Simulation summary

crystal & symmetry & system & method & remark & result \\
\hline
fcc Fe(111) slab & Fm-3m & - & RPBE & - & ΔE_COOH* (RPBE) -0.87 eV; ΔE_HCOO* (RPBE) -1.30 eV; ΔE_COOH* − ΔE_HCOO* calculated with RPBE 0.437 eV \\
scheelite-type ScVO4 & - & - & PBE0 & - & net spin moment 0.00 μB/atom \\
BaPbP & P4/nmm & (210) surface & r2SCAN meta-GGA & - & work function 3.23 eV \\
CaYPt4Si4 & P4mm & - & r2SCAN meta-GGA & - & calculated density 9.82 g cm⁻³; energy above the lowest-energy combination of other phases 0 meV per atom; crystal binding energy relative to isolated atoms 5.85 eV/atom; density of states at the Fermi energy 0.41 per eV per atom \\
ZnAlSbTe & R3m & - & r2SCAN meta-GGA & - & volume 29.1 Å3/atom \\
(H3O)4RhHfF12 & P-1 & - & r2SCAN+rVV10 & - & calculated density 3.35 g cm⁻³; energy above the lowest-energy combination of other phases 44 meV per atom; crystal binding energy relative to isolated atoms 3.96 eV/atom \\
Mg14HgCdO16 & P4/mmm & Y_Mg & the study of a defect (r2SCAN, against HSE06's band edges) & - & defect formation energy at mid-gap under the most favorable growth conditions 1.99 eV \\
LaAlH6 & R-3m & - & r2SCAN meta-GGA & - & formation energy per atom -0.43 eV/atom \\
Ta5Ru6Rh & Immm & - & r2SCAN meta-GGA & - & calculated density 14.47 g cm⁻³; energy above the lowest-energy combination of other phases 31 meV per atom; crystal binding energy relative to isolated atoms 7.33 eV/atom; density of states at the Fermi energy 0.51 per eV per atom \\
monoclinic GaAlO3 & C2/m & (100) surface & r2SCAN+rVV10 & - & VBM depth below vacuum 7.38 eV \\
CsPrSe2 & R-3m & Ag_i & the study of a defect in HSE06 (with r2SCAN+rVV10's lattice and size correction) & 4f levels left out & donor level below the CBM (HSE06) 0.12 eV; deepest defect energy level above the VBM or below the CBM, whichever is closer (DFT-HSE06) 0.12 eV \\
Ti2CuIn & I4/mmm & - & r2SCAN+rVV10 & - & calculated density 6.92 g cm⁻³; energy above the lowest-energy combination of other phases 35 meV per atom; crystal binding energy relative to isolated atoms 4.35 eV/atom; density of states at the Fermi energy 0.40 per eV per atom \\
Mg3Au6Zn & P2_1/m & - & r2SCAN meta-GGA & - & formation energy per atom -0.45 eV/atom \\
MgAl2S4 & R-3m & - & the RPA on parting layers (on PBEsol's orbitals, with r2SCAN+rVV10's spacing and relaxation) & - & exfoliation energy per unit area at the RPA level 11.8 meV/Å^2 \\
Sb2TeSe2 & R3m & - & r2SCAN+rVV10 & - & K0 34 GPa \\
Mg3ZnSe4 & I-42m & - & HSE06 hybrid DFT & - & calculated Eg^dir 3.29 eV; calculated band gap with SOC 3.15 eV \\